Simulation summary

Compound, Symmetry, System, Theory, Static k value
RbK2ReO4, I-4, P = 15 GPa, r2SCAN meta-GGA, 6.0